Calculated properties

Q: What does DFT-HSE06 give for an atomically thin sheet of NiS2 in #14 (1 layer)?
A: The ionization potential is 6.3 eV.

Task: estimate the r²SCAN+rVV10 result for the (010) surface of Cd3ZnSe3Te in Cm (8.6 Å film).
Answer: ionization potential 5.9 eV

Q: What does optPBE-vdW give for the (010) face of Al2BAs3 in #44 (11.4 Å film)?
A: The ionization potential is 4.8 eV.

Q: What does DFT-r2SCAN give for the (100) surface of MgNb2S4 in Pnnm (5.7 Å film)?
A: The ionization potential is 4.2 eV.

Task: estimate the r²SCAN+D3(BJ) result for an atomically thin sheet of UB2O6 in #5 (2 layers).
Answer: ionization potential 8.3 eV

Task: estimate the DFT-PBEsol result for the (11-20) face of TlCdInBr6 in #149 (10.5 Å film).
Answer: ionization potential 6.9 eV

Q: What does DFT-PBEsol give for the (100) face of AgHg2AlS4 in #121 (5.8 Å film)?
A: The ionization potential is 6.3 eV.

Task: estimate the DFT-r2SCAN result for the (11-20) surface of LiSbO3 in R-3c (7.8 Å film).
Answer: ionization potential 7.6 eV

Q: What does DFT-r2SCAN give for the (110) face of Fr2Ni3S4 in #69 (10.1 Å film)?
A: The ionization potential is 3.5 eV.

Q: What does DFT-HSE06 give for the (001) face of perovskite YScO3 (8.1 Å film)?
A: The ionization potential is 6.8 eV.

Q: What does HISS give for the Sc(Te) defect in a sheet of Te2As2Se (1 in 24) (remark: doubtful)?
A: The ionization potential is 5.3 eV.

Q: What does SG4 give for the (110) surface of NH4At in P-43m (15.4 Å film)?
A: The ionization potential is 4.8 eV.

Q: What does rVV10 give for the (111) surface of Sr2RuH6 in Fm-3m (13.0 Å film)?
A: The ionization potential is 3.4 eV.

Task: estimate the DFT-r2SCAN result for the (10-10) face of Pb3Se2Te in #164 (11.4 Å film).
Answer: ionization potential 5.0 eV

Q: What does DFT-HSE06 give for the (010) face of Ga2SSe2 in #8 (5.6 Å film)?
A: The ionization potential is 6.6 eV.

Q: What does r²SCAN+D3(BJ) give for a sheet of RhBr3 in C2/m (3 layers)?
A: The ionization potential is 6.3 eV.

Task: estimate the OFR2 result for the (100) surface of NaMg2AlS4 in I-42m (12.0 Å film).
Answer: ionization potential 5.9 eV

Task: estimate the DFT-PBEsol result for the (010) surface of B3PAsSb in Cm (6.8 Å film).
Answer: ionization potential 5.3 eV

Task: estimate the DFT-PBEsol result for the (010) face of RbK2Cl3 in #71 (12.7 Å film).
Answer: ionization potential 6.2 eV

Q: What does DFT-r2SCAN give for the (010) face of LiO in #62 (9.8 Å film)?
A: The ionization potential is 5.5 eV.

Task: estimate the DFT-r2SCAN result for the (001) face of YFeF6 in #225 (8.2 Å film).
Answer: ionization potential 8.5 eV

Q: What does PBE0@PBE give for the (110) surface of zinc-blende CdSe in F-43m (10.8 Å film)?
A: The ionization potential is 6.6 eV.
Measurements on CdSe (phase not stated) find an ionisation energy of 6.62 eV (single crystal, (110) face, 1x1 surface).

Task: estimate the DFT-HSE06 result for the (11-20) face of CdZn3S4 in #160 (7.7 Å film).
Answer: ionization potential 6.8 eV

Q: What does HISS give for an atomically thin sheet of ZrSnS4 in #11 (1 layer)?
A: The ionization potential is 7.7 eV.

Q: What does DFT-PBEsol give for the (11-20) surface of PrAlH6 in R-3m (6.3 Å film)?
A: The ionization potential is 4.2 eV.

Q: What does DFT-PBEsol give for the (001) surface of Ta2TiO6 in P42/mnm (4.4 Å film)?
A: The ionization potential is 4.5 eV.

Task: estimate the DFT-r2SCAN result for the (001) face of SnGeO4 in #12 (14.8 Å film).
Answer: ionization potential 8.6 eV

Task: estimate the DFT-PBEsol result for a neutral Sn vacancy (site 1 of 4) in a sheet of MgSn4ZnO6 (36-atom cell) (remark: doubtful).
Answer: ionization potential 5.0 eV

Q: What does DFT (LDA) give for a (110)-oriented slab of MgGeO3 (about 8 Å thick)?
A: The ionization potential is 6.6 eV.

Task: estimate the DFT-r2SCAN result for the (100) face of MgCd2Hg2S5 in #119 (8.3 Å film).
Answer: ionization potential 6.1 eV

Task: estimate the HLE16 result for the (100) face of HgZnSe2 in #33 (10.7 Å film).
Answer: ionization potential 7.1 eV

Task: estimate the MS2 result for the (010) face of TlSbO4 in #65 (10.8 Å film).
Answer: ionization potential 7.5 eV